| compound | space group | method | remark | formation energy [eV per atom] |
|---|---|---|---|---|
| Mg3Se2Te | Imm2 | AM05 | - | -1.05 |
| Al2GaSc3N6 | P-3m1 | vdW-DF2 | - | -1.33 |
| BaSrMg4 | F-43m | LDA | - | -0.11 |
| Ga2NiPtCa | I-4m2 | HSE06 | - | -0.67 |
| Zn2CdMgS4 | I-42m | GGA-PBEsol | - | -0.92 |
| SnBePAs | I212121 | TPSS | doubtful: it includes the strain energy of another functional's geometry | -0.21 |
| IrScLa | P4/nmm | PET-MAD-S 1.6 (machine-learned potential) | doubtful: it relaxed to a cell whose proportions differ from the given one's by over 8% | -0.78 |
| ordered CdS0.4Se0.6 | R-3m | TM | doubtful: it includes the strain energy of another functional's geometry | -0.55 |
| YZrGe | P4/nmm | r2SCAN+SOC | - | -0.83 |
| PbIn2I6 | R3 | GGA-PBEsol | - | -0.69 |
| Ti2HfO | Cmmm | LDA | - | -1.70 |
| BaAg2AuZn | I4mm | vdW-DF-cx | doubtful: it includes the strain energy of another functional's geometry | -0.31 |
| Al2IrRu2Ti | Cmmm | GGA-PBEsol | - | -0.83 |
| HfMo3N4 | Pm-3m | PET-OMat-S (machine-learned potential) | - | -0.56 |
| Al3As2N | Cmc21 | PET-OMat-S+D3(BJ) (machine-learned potential) | - | -0.67 |
| Co2NiSn4 | R-3m | r²SCAN | - | 0.03 |
| Cu2Ag2CaSrSi4 | C222 | BEEF-vdW | - | -0.26 |
| CaMgCu | P4/nmm | MACE-MPA-0 (machine-learned potential) | - | -0.11 |
| Mg2Zn3S2Se3 | R3m | r2SCAN+rVV10+SOC | doubtful: it includes the strain energy of another functional's geometry | -1.14 |
| Ti2Nb2TaN5 | P3m1 | HSE06 | doubtful: it includes the strain energy of another functional's geometry | -1.36 |
| Hg3Be3Se4Te2 | P3m1 | r2SCAN+SOC | - | -0.39 |
| Cd5SnS4Se2 | P-3m1 | GGA-PBEsol | - | -0.52 |
| AgZnCaSi2 | I-4m2 | MS2 | doubtful: it includes the strain energy of another functional's geometry | -0.22 |
| InV2N | P63/mmc | OFR2 | - | -0.74 |